Simulation summary

L12 MnPt3 [Pm-3m, cubic]; LDA; average DOS within approximately ±0.4 eV of the Fermi level: 0.879 states/eV per atom; maximum local spin moment: 3.657 Bohr magnetons; vs measured: ordered moment 3.72 μB (for Mn, Mn site, incompletely ordered alloy, polarized neutron diffraction)
GeO2 [C2/m, monoclinic]; PBEsol; Voigt–Reuss–Hill shear modulus: 89.12 GPa; Hill-averaged Young's modulus: 230.8 GPa; ν (Hill average): 0.295; polycrystalline P-wave velocity: 7.253 km s⁻¹; speed of sound (shear waves, polycrystal): 3.914 km s⁻¹; elastic Debye temperature θ_D: 604.6 K; vs measured: GeO2 (amorphous): longitudinal speed of sound 3.61 km/s (290 K), transverse speed of sound 2.21 km/s (290 K); GeO2 (amorphous, vitreous): shear modulus 18.1 GPa (298 K), Young's modulus 43.3 GPa (298 K), Poisson's ratio 0.197 (298 K); GeO2 (tetragonal, P42/mnm): Debye temperature 870 K
ZrPtIn [F-43m, cubic]; PET-OMat-S (machine-learned potential) (remark: without LO-TO splitting); highest phonon wavenumber at q = 0 (without LO–TO splitting): 165 cm⁻¹
Sn3Ge4 [C2/m, monoclinic]; r2SCAN; atomic volume: 28 Å^3/atom